First-principles data

According to BEEF-vdW, PdPt5Fe2 (space group I4/mmm) (remark: not the ground state) has a formation energy of -0.2 eV/atom.
At the SG4 level, ordered In$_{0.75}$Ga$_{0.25}$As$_{0.75}$Sb$_{0.25}$ (space group R3m) shows a formation energy of -0.1 eV/atom.
At the AM05 level, CoCr$_3$Nb$_2$ (space group R-3m) (remark: doubtful: it includes the strain energy of another functional's geometry) shows a formation energy of -0.1 eV/atom.
According to rVV10, ordered In$_{0.25}$Ga$_{0.75}$BiS (space group P1) has a formation energy of -0.4 eV/atom.
According to r2SCAN, Zn$_5$Be$_2$S$_5$Te$_2$ (space group R3m) has a formation energy of -0.8 eV/atom.
At the PBEsol level, trigonal LiNaSe2Zn (space group P3m1) shows a formation energy of -1.0 eV/atom.
According to HSE06, KRbSe (space group Pnma) has a formation energy of -1.2 eV/atom.
According to r2SCAN+rVV10, Cu$_2$PdLa (space group R3m) has a formation energy of -0.4 eV/atom.